Simulation summary

## gas-phase protolysis Cu(acac)2 + (CH3)2NNH2 → Cu(CH3N(CH3)NH)(acac) + Hacac, Hacac: acetylacetone (enol), acac: acetylacetonate
ωB97X-D3(BJ) results
entropy change of the reaction at 298 K and 1 bar: 43.1 J/(mol K)
reaction zero-point energy change ΔE_ZPE: -4.3 kJ mol⁻¹

## (10-14) MnCl2, reaction MnH* + Cl* → Mn vacancy + MnHCl(g) at a top Mn atom (originally bonded to 5 Cl), periodic surface cell, 1.58 nm² in area
RPBE//r2SCAN+rVV10 results
remark: not checked against measurements
energy required for desorption of the etch product: 1.17 eV

## ferroelectric orthorhombic hafnium(IV) oxide, silicon-vacancy pair (Si(Hf)–V(O)), charge -3, spin 1/2, on the O site with 3 Hf at a mean 2.10 Å, about C1 symmetry, nucleus: O with 3 Hf at 2.06 to 2.11 Å, 2.93 Å from the atom with the most spin
DD-PBE0 on HSE06 geometries results
remark: the electron may be partly the host's own
isotropic ¹⁷O hyperfine constant A_iso: -15.8 MHz
anisotropic ¹⁷O hyperfine coupling constant b (A∥ = a + 2b): -1.41 MHz
integrated spin magnetization in the atom's Voronoi volume: 0.022 electrons

## α-cristobalite SiO2(101) with 4.9 single silanols per nm², O atom (in C9H24N3O3Zr; bonded to O and C; accepting 2 H bonds from O) of the adsorbed product of the step O-Zr(NEtMe)3* + O3 → O-Zr(NEtMe)2(NMeCHMe-OOOH)* (earlier: Zr(NEtMe)4 binds at O-H and loses NEtMe as HNEtMe), coverage 0.61 per nm²
r2SCAN on r2SCAN+rVV10 geometries results
remark: the product may have lower forms
ground-state Bader charge of O: -0.53 e

## bare Si0.5Ge0.5(100) in the p(2×2) buckled-dimer reconstruction, C atom (in C8H13Pt; bonded to H and 2 C, and to Si of the surface) of reacted Pt(MeCp)Me3 (split into C8H13Pt (on Ge and Si) and CH3 (on Si)), areal coverage of 0.82 per square nanometer
r2SCAN ΔSCF on r2SCAN+rVV10 geometries results
remark: not checked against measurements; one random arrangement of the alloy; other products may be lower
core-level C 1s binding-energy shift (relative to C bonded to H, 2 C and Pt in gaseous Pt(MeCp)Me3, a mean over 2 such atoms): -0.79 eV
initial-state part of the C 1s shift (relative to C bonded to H, 2 C and Pt in gaseous Pt(MeCp)Me3, a mean over 2 such atoms): 0.82 eV
final-state (screening) part of the C 1s shift (relative to C bonded to H, 2 C and Pt in gaseous Pt(MeCp)Me3, a mean over 2 such atoms): -1.61 eV

## Ta interstitial in hydrogenated amorphous silicon nitride (a-SiN:H, 20 at.% H), q = +1, ensemble mean over amorphous models, lowest-energy site in each
r2SCAN meta-GGA results
remark: this method missed its lab check; the glass is a bond-switching model
nearest-neighbor distance of Ta: 1.74 angstrom

## a-InGaO (In:Ga = 2:1), In atom (bonded to 6 O; 3.48 Å from the defect) at an O vacancy holding one H (charge -1; as H on metal; the missing O was bonded to 2 In and 2 Ga; nearest metals In at 1.9 Å, Ga at 1.9 Å, Ga at 2.1 Å, In at 2.6 Å and Ga at 3.5 Å)
LAK on r2SCAN geometries results
remark: such values missed their lab check, which had only other elements; a learned potential made the glass; metals trap two of the electrons, and in HSE06 such forms are almost never as stable as charge +1
¹¹⁵In NQCC (C_Q): -249 MHz

## vapor-phase silylation Co(acac)2 + SiH2Cl2 → Co(SiHCl2)(acac) + Hacac, Hacac: acetylacetone (enol), acac: acetylacetonate
PW6B95-D3(BJ)//ωB97X-D3(BJ) results
remark: not checked against measurements; the saddle lies below the separated products
ΔH‡ for the quartet channel at T = 298 K referenced to the isolated reactants: 140.8 kJ mol⁻¹

## baddeleyite (zirconium(IV) oxide), lanthanum-niobium pair (La(Zr)–Nb(Zr)), charge -1, spin 1/2, about C1 symmetry, nucleus: Nb with 7 O at 1.98 to 2.29 Å, part of the defect and with the most spin
DD-PBE0 on HSE06 geometries results
remark: not checked against measurements
eQV_zz/h of the ⁹³Nb nucleus: -114 MHz

## 4H-carborundum, boron-germanium pair (B(Si)–Ge(Si)), 4H polytype, charge 0, spin 1/2, on the hexagonal site of Si and the hexagonal site of Si, about C1 symmetry, nucleus: Si with 4 C at 1.86 to 1.89 Å, 1.86 Å from the atom with the most spin, the higher in isotropic coupling's size of 2 such
PBEsol on HSE06 geometries results
integrated spin magnetization in the atom's Voronoi volume: 0.009 electrons

## reaction Ru(tmm)* → Ru(CH2C(CH)CH2)* + H* on Al/Ru-terminated RuAl(110), tmm: trimethylenemethane
r2SCAN+rVV10//rev-vdW-DF2 results
remark: this method puts whole depositions too far uphill; the slab's lower magnetic state isn't used
reaction energy with each species adsorbed separately: -0.26 eV

## •Ga≡N3 defect near the interface of SiO2 on polar-face Al0.25Ga0.75N, 0.6 Å into the Al0.25Ga0.75N from interface 1, the metal face, (0001), of Al0.25Ga0.75N against SiO2, total charge 0, reaction: among the atoms of Ga• + HF, a step that breaks F-H and forms Al-F and O-H
RPBE results
remark: one path at one site in one model; a more direct path may be much lower; an end point may not be fully relaxed; a doubtful saddle; no saddle lies above both ends; the climb out of an intermediate well exceeds this barrier; more than one step, with one saddle converged; not checked against measurements
forward energy barrier: 0.00 eV

## CH2 on Ir(111) in the presence of preadsorbed Cp (1.9 × 10¹⁴ cm⁻²), slab area 1.61 × 10⁻¹⁴ cm² per cell
optB88-vdW//rev-vdW-DF2 results
remark: the same calculation in rev-vdW-DF2 missed its lab check on clean surfaces; an adsorbed state may be short-lived; the layer has a lower arrangement that the search missed
E_f (vs. CH4(g), H2(g)): 0.75 eV

## Si52N56H16 supercell representing Si-rich amorphous SiN:H with 13 at% H, reaction Si-H + NH3 → Si-NH2 + H2 of one molecule with one Si-H bond, typical bond, 1.49 Å, Si bonded to 1 H, 2 N, 1 Si, leaving H bonded to 1 Si
r2SCAN+rVV10 results
remark: this method missed its lab check on reaction energies; the glass is a bond-switching model
ΔE_rxn (vs. free molecule + empty glass, by-product removed to the gas phase, negative = favourable): -0.60 eV

## rhombohedral lanthanum aluminium oxide, nitrogen-nitrogen pair (N(O)–N(O)), defect charge 0, C1 point symmetry
HSE06 at r2SCAN's lattice results
d(N–N) at the defect: 1.613 angstrom

## Σ = 5 (310) symmetric tilt boundary about [001] in fcc copper decorated with substitutional tungsten, 0.20 nm² of GB area per W atom, stretched perpendicular to the GB plane at 0 K, in-plane lattice parameters fixed, bicrystal of 40 sites, 3.6 Å minimum width, GBs 12 Å apart, strain measured from the undoped bicrystal length, tension taken as positive
DFT (PBEsol) results
remark: not fully relaxed
axial stress at an applied strain of 23.25%: 14.9 GPa
axial stress at an applied strain of 24%: 15.8 GPa

## amorphous In-Ga-Zn oxide (In:Ga:Zn = 1:1:4), Ga atom (bonded to 4 O; 3.26 Å from the defect) at interstitial H (charge -1; as a hydroxyl; nearest metals Zn at 2.3 Å, Zn at 2.5 Å, Zn at 2.5 Å, Zn at 2.6 Å and Ga at 2.9 Å)
LAK on r2SCAN geometries results
remark: such values missed their lab check; a learned potential made the glass; it may ionize in a larger cell; metals trap two of the electrons, and in HSE06 such forms are almost never as stable as charge +1; includes a lasting rearrangement of the glass
⁷¹Ga quadrupole coupling constant (C_Q): -20.0 MHz

## cubic aluminum monophosphide, interstitial zinc atom (Zn(i)), defects of charge +2 at 1×10²⁰ cm⁻³, 300 K, single-mode relaxation time approximation, no scattering by free electrons or holes
HSE06 (partly with r2SCAN force constants) + T-matrix and Boltzmann transport results
remark: the same calculation in r2SCAN missed its lab check on dopants that give free carriers; the defect's scattering is probably a little low
frequency below which phonons carry 50% of the heat: 2.1 THz
phonon mean free path at 50% cumulative thermal conductivity: 280 nm

## clean GaN(000-1)-(2×2) with Ga adatoms, neutral Y atom on Ga's site, slab model with a 1.05 nm² lateral cell
HSE06-D3(BJ)//r2SCAN+rVV10 results
remark: r2SCAN+rVV10 missed its lab check
segregation energy, sixth layer → adatom position, negative if favourable: -2.64 eV
subsurface segregation energy from layer 6 to layer 2, negative if favored: -2.31 eV
E_seg, 6th → 4th layer (negative if favorable): -0.07 eV

## rutile germanium(IV) oxide (P4_2/mnm, No. 136), yttrium on the germanium site (Y(Ge)), q = -1
HSE06 (partly with r2SCAN force constants) + T-matrix results
remark: not checked against measurements; the defect's scattering is probably a little low; a charged defect's resonance can depend on the cell's size
minimum resonant phonon-scattering frequency, sharp or broad, from the phase shifts δ(ω): 1.6 THz

## bixbyite In2O3(111) with a bridging hydroxyl coverage of 3.4 OH/nm², reaction O-H* + Sn(OMe)4 → O-Sn(OMe)3* + MeOH (first ligand exchange), slab model with a 1.78 nm² lateral cell
r2SCAN+rVV10 results
Sn–O distance for the bond formed in the reaction, in the product: 1.93 angstrom

## ordered Hf0.5Zr0.5O2 (Pc, No. 7), carbon-titanium pair (C(O)–Ti(Hf)), polar orthorhombic phase, Hf and Zr in alternate (001) planes, charge -1, spin 1/2, on the O site with 2 Hf and 1 Zr at a mean 2.11 Å, about C1 symmetry, nucleus: O with 2 Zr at 2.03 to 2.15 Å and 1 Hf at 2.11 Å, 2.93 Å from the atom with the most spin
HSE06 hybrid DFT results
remark: this charge is never the stable one
smallest-magnitude principal value of the ¹⁷O hyperfine tensor: -5.91 MHz
intermediate-magnitude principal value of the ¹⁷O hyperfine tensor: -5.94 MHz
largest-magnitude principal value of the ¹⁷O hyperfine tensor: -14.1 MHz
core-polarization contribution to the ¹⁷O isotropic hyperfine coupling constant: 2.02 MHz

## Ti(cyclo[CCHCHCHCH])(CH3)2Cp adsorbed on Si/Ti-terminated Ti5Si3(0001)
optB88-vdW//rev-vdW-DF2 results
remark: the same calculation in rev-vdW-DF2 missed its lab check; the program warned about an electronic state; an adsorbate's ring lies on the surface, and has nearly left its metal
formation energy with Ti(s), CH4(g) and H2(g) as reference states: 9.34 eV

## gaseous tetrahydrofuran (THF), C atom (bonded to 2 H and 2 C; one of 2 alike), isolated-molecule calculation
all-electron r2SCAN ΔSCF on r2SCAN+rVV10 geometries results
C 1s binding energy shift relative to C bonded to 4 H in gas-phase CH4: -0.04 eV

## monolayer MoS2 capped with amorphous HfO2, O atom (bonded to 2 Hf at 1.96 to 1.98 Å with an angle of 136°; 3.1 Å from the defect's centre; 2.1 Å into the amorphous HfO2 from the interface) at an O dangling bond (backed by three Hf) (charge -1; 2.0 Å into the amorphous HfO2 from the interface) in a stack
PBEsol ΔSCF on HSE06+D3(BJ) geometries results
remark: atoms' shifts narrowly missed their lab check; one small model of the interface
change in the same atom's O 1s binding energy on introducing the defect: -0.19 eV
contribution of initial-state effects to the oxygen 1s XPS shift compared with the same atom without the defect: -0.21 eV
final-state contribution to the O 1s core-level shift relative to the same atom without the defect: 0.02 eV

## a-InGaO (In:Ga = 1:5), Ga atom (bonded to 5 O; 3.54 Å from the defect) at an O vacancy (charge +2; the missing O was bonded to 1 In and 2 Ga; nearest metals Ga at 2.1 Å, In at 2.3 Å, Ga at 3.1 Å, Ga at 3.5 Å and In at 3.6 Å)
LAK on r2SCAN geometries results
remark: such values missed their lab check; a learned potential made the glass
⁷¹Ga quadrupole coupling constant (C_Q): 18.0 MHz

## B3-type Zn0.67Mg0.33O with Ca at 4.17% cation-site occupancy, fully relaxed, single Zn30Mg16Ca2O48 SQS
DFT (PBEsol) results
remark: not checked against measurements
energy difference from the wurtzite phase, E − E_wurtzite: 26.7 meV per formula unit

## intermediate of the gas-phase protolysis Ru(C2H5)Cp(CO)2 + CH3OH → Ru(CH3O)Cp(CO)2 + C2H6, singlet, in which the incoming O or N is bound to a CO's carbon
ωB97X-D3(BJ) results
Ru–C distance (bond broken in the reaction): 2.59 angstrom
ruthenium-carbon bond order from Mayer analysis for the bond that the reaction breaks: 0.23
H–O distance (bond broken in the reaction): 2.35 angstrom
hydrogen-oxygen bond order from Mayer analysis for the bond that the reaction breaks: 0.00
distance between the Ru and O atoms that become bonded in the reaction: 2.89 angstrom
MBO of the Ru–O bond that forms in the reaction: 0.00

## aqueous reaction of HCl with the In-silicate model cluster [In(OH)3-OSi(OH)3]⁻ to break the In-O bond, 3 additional explicit water molecules, 1 M preassociated etchant, incoming ligand binds to the metal first
LC-ωPBE-D3(BJ)/SMD//B3LYP-D4 results
remark: this method missed its lab check; the change with temperature is unreliable; the metal has fewer neighbors than in many solids, so may react far more easily than its film; the metal may hold too few waters; ωB97M-V's barriers on metals are below measured ones; forms with a further bridge, which can be much lower, were left out
lg(k/s⁻¹) per bond from Eyring theory at 80 °C and c(preassociated etchant) = 1 mol/L: 9.5

## tetragonal (P42/nmc) HfO2 co-doped with 6.25 at.% Sc and 6.25 at.% V (cation basis), fully relaxed, single Hf28Sc2V2O64 SQS
DFT-LDA results
remark: the same calculation in r2SCAN+rVV10 missed its lab check; the tetragonal cell is distorted, and is tetragonal only on average; the cell is held, and may deform if free
mean static relative permittivity at constant strain: 59.5
lowest principal static κ at fixed strain: 22.3
intermediate principal low-frequency dielectric constant at constant strain, ionic plus electronic: 41.9
largest eigenvalue of the static dielectric tensor at fixed strain: 114.3

## gas-phase addition pathway from VOCl3 + HI to V(OH)Cl3I
ωB97X-D3(BJ) results
Hirshfeld charge on V in the product: 0.34 e

## hexagonal SiC (4H, P6₃mc) with 1.3×10²¹ V atoms/cm³ occupying 2.78% of the Si positions, periodic neutral impurity centers of C_1h symmetry, pseudo-cubic site with a first shell of 4 C, pristine r2SCAN lattice vectors, non-SOC calculation
HSE06 on r2SCAN geometries results
remark: not checked against measurements; another form is close in energy, and other methods may prefer it
calculated mean energy of the second-lowest majority-spin V d gap level relative to the VBM: 2.90 eV
calculated bottom of the second-lowest majority-spin V d level in the gap (above the valence band edge): 2.75 eV
calculated top of the second-lowest majority-spin V d level in the gap (above the valence band edge): 3.03 eV
occupancy of the second-lowest-lying majority-spin V d gap state: 0.0 %
share on V of the second-lowest majority-spin V d level in the gap: 73 %